Simulation summary

r2SCAN predicts that Sc$_{11}$Ir$_{4}$Sn$_{9}$ (space group Cmmm, orthorhombic) has a ⟨V$_{Bader}$⟩(Sc) of 12.0 Å3, a ⟨V$_{Bader}$⟩(Ir) of 26.2 Å3 and a ⟨V$_{Bader}$⟩(Sn) of 29.1 Å3.

r2SCAN predicts that Ag$_{2}$HgO$_{2}$ (space group P4$_{3}$2$_{1}$2, tetragonal) has a ΔE(VB1–VB2) of 0.13 eV.

r2SCAN predicts that BaRu$_{4}$B$_{4}$ (space group P4$_{2}$/n, tetragonal) has a free-carrier plasma frequency of 2.20 eV, an RMS Fermi velocity of 1.85 ×10⁵ m/s, a figure of merit ρ$_{0λ}$ of 21.0 ×10⁻¹⁶ Ω m², a min. plasma freq. of 2.04 eV, a maximum Drude plasma frequency of 2.49 eV and a ρ × λ (best axis) of 16.9 ×10⁻¹⁶ Ω m².

r2SCAN predicts that CaYAu$_{2}$ (space group P4/mmm, tetragonal) has a width of the hyperbolic frequency range of 0.00 eV and an average interband contribution to Im(ε) in the 800–2500 nm range of 23.